Computed values

formula & symmetry & system & theory & remark & result \\
\hline
Li$_{3}$Au$_{4}$ & Immm & - & v2-sregTM & - & density of states within about 0.4 eV of the Fermi level 0.250 states/eV per atom \\
LaAuAgGe2 & I-4m2 & Ni substituting for Au, 20% Ni & DFT-PBEsol & - & density of states within about 0.4 eV of the Fermi level 0.312 states/eV per atom \\
Co$_{10}$Fe$_{3}$Mn & Pm & - & hybrid DFT (HSE06) & doubtful: it includes the strain energy of another functional's geometry & energy of mixing from Mn2Co5 and Fe2Co5 in the R-3m structure -8.445 meV/atom \\
Ti2In2N & R-3m & - & AM05 & doubtful: it includes the strain energy of another functional's geometry & formation energy -1.0 eV/atom \\
(010) ZnHgMgS$_{3}$ surface & Imm2 & 8.0 Å thin film & HSE12s & - & calculated band gap 2.6 eV \\
Ga$_{2}$Fe$_{3}$ & - & (10$\bar{1}$1) thin film, ~8 Å thick, outermost Fe replaced by Ru & hybrid DFT (HSE06) & - & calculated band gap 0.0 eV \\
Sn$_{4}$Ni$_{2}$Pd & R$\bar{3}$m & - & MACE-MPA-0 (machine-learned potential) & - & shear modulus (Hill average) 36.61 GPa; Young's modulus (Hill average) 96.42 GPa; elastic constant C11 130.1 GPa; elastic constant C12 69.67 GPa; elastic constant C13 63.11 GPa; elastic constant C33 137.6 GPa \\
ordered InAs$_{0.875}$Sb$_{0.125}$ & P$\bar{4}$m2 & - & PBE0 & - & calculated widest gap near the Fermi level 0.708 eV; calculated gap between filled and empty levels 0.708 eV \\
NbTa$_{3}$O$_{8}$F$_{4}$ & Pmm2 & - & DFT-PBEsol & - & volume 15 Å³/atom \\
HMnOCl & Cmc2$_{1}$ & - & BEEF-vdW & - & largest spin moment on one atom 4.497 μB \\
L12 Ir$_{3}$Sc & - & Hf atom occupying a Sc lattice site, 1/8 substitution & r2SCAN+D3(BJ)+SOC & doubtful: it includes the strain energy of another functional's geometry & substitution energy -0.6 eV \\
(110) Nb$_{3}$Ti$_{4}$ surface & I4/mmm & 11.5 Å thin film & MACE-MPA-0 (machine-learned potential) & - & surface energy 1.8 J/m2 \\
(11$\bar{2}$0) potassium hexafluorobromate surface & R$\bar{3}$m & 3.8 Å thin film & hybrid DFT (HSE06) & - & calculated band gap 5.3 eV \\
SnCdAg$_{2}$SSe$_{3}$ & Cm & Te atom occupying a Se lattice site (site 2 of 2), 1/12 substitution & hybrid DFT (HSE06) & doubtful & calculated widest gap near the Fermi level 0.745 eV \\
Pt$_{2}$BaAs & I$\bar{4}$2d & - & hybrid DFT (HSE06) & doubtful: it includes the strain energy of another functional's geometry & formation energy -1.0 eV/atom \\
Co4PdAl5 & P4/mmm & - & DFT (r2SCAN) & - & bulk modulus 191 GPa \\
PdV2S2Se4 & C2/m & sheet, 1 layer & optPBE-vdW & doubtful: it includes the strain energy of another functional's geometry & formation energy -0.5 eV/atom \\
(101) Mn$_{3}$B$_{2}$ surface & P4/mbm & 7.7 Å thin film & EV93 & - & density of states within about 0.2 eV of the Fermi level 0.826 states/eV per atom; spin polarisation near the Fermi level 21.66 %; largest spin moment on one atom 3.174 μB \\
Ni$_{2}$TiSi$_{2}$ & P4/nmm & - & DFT (r2SCAN) & - & lattice constant a 3.579 Å; lattice constant c 9.942 Å; density 5.775 g/cm³; mean distance to the nearest neighbour 2.320 Å; shortest distance between two atoms 2.185 Å \\
InSiS$_{3}$ & - & neutral Si on the In site in a sheet, supercell size: 30 atoms & HSE12 & - & calculated widest gap near the Fermi level 1.606 eV; calculated gap between filled and empty levels 0.847 eV; net spin moment of the cell 0.969 μB; largest spin moment on one atom 0.274 μB \\
Sb$_{2}$NiCS$_{2}$ & Cm & - & hybrid DFT (HSE06) & - & calculated band gap 0.0 eV \\
(100) In$_{2}$Hf$_{5}$ surface & C2/m & 6.3 Å thin film & DFT (r2SCAN) & - & work function 3.5 eV \\
elpasolite VNaRb$_{2}$F$_{6}$ & - & - & PBEsol+DMFT & - & largest lasting moment of a d shell in the paramagnet 1.959 μB; largest instantaneous moment of a d shell 2.079 μB \\
(110) chromium nitride surface & I4/m & 15.9 Å thin film & DFT-PBEsol & - & work function 4.8 eV \\